{"formula": "atomistic model 2 of SiO2 on the (001) surface of silicon", "case": "Si atom (bonded to 4 O at 1.58 to 1.80 Å; 0.0 Å from the defect's centre; 1.5 Å into the amorphous SiO2 from the interface) at a Si dangling bond (backed by three O) (charge +1; 1.5 Å into the amorphous SiO2 from the interface) in a stack", "xc": "r2SCAN ΔSCF on HSE06 geometries", "remark": "atoms' shifts narrowly missed their lab check; one small model of the interface; the frozen core made Si's shifts 12% too large in test molecules", "XPS binding-energy shift of Si 2p from the same atom's defect-free value [eV]": 1.73}
{"formula": "silicon (Si)", "case": "complex formed by S on a lattice site and Ge on a lattice site (SSi–GeSi), charge +2, atom: Si with 3 Si at 2.36 Å and 1 S at 2.40 Å, 2.4 Å from the defect", "xc": "r2SCAN ΔSCF", "remark": "such values missed their lab check; one k-point can split like atoms by about 0.3 eV; the frozen core may make Si's shifts 10 to 20% too large; less sure, as charge may have moved towards the hole", "Si 2p BE shift vs. pristine crystal [eV]": 1.51, "core-hole screening component of the silicon 2p XPS chemical shift vs. the defect-free crystal [eV]": -0.07}
{"formula": "SiO2 on the polar planes of SiC (4H polytype, model 2)", "case": "Si atom (bonded to 4 C at 1.88 to 1.89 Å; 6.4 Å into the 4H-SiC from the interface at the C face (000-1) of 4H-SiC) in a stack", "xc": "r2SCAN ΔSCF on HSE06 geometries", "remark": "atoms' shifts narrowly missed their lab check; one small model of the interface; the frozen core made Si's shifts 12% too large in test molecules", "Si 2p core-electron binding energy shift (ΔCEBE), with the 4H-SiC interior average set to zero [eV]": 0.00}